Within r2SCAN + spin-orbit coupling, electron carriers in tetragonal AgBSe<sub>2</sub> (space group I-42d, #122) is found to have a Seebeck coefficient at 600 K (doping 1e+18 per cm³) of -486 μV/K, a Seebeck coefficient at 600 K (doping 1e+19 per cm³) of -292 μV/K, a Seebeck coefficient at 600 K (doping 1e+20 per cm³) of -130 μV/K and a Seebeck coefficient at 600 K (doping 1e+21 per cm³) of -94 μV/K. Within HSE06 + spin-orbit coupling, tetragonal CuAuAl<sub>2</sub>Te<sub>4</sub> (space group I-4, #82) is found to have a undoped Seebeck coefficient with scattering by density of states (900 K) of -887 μV/K.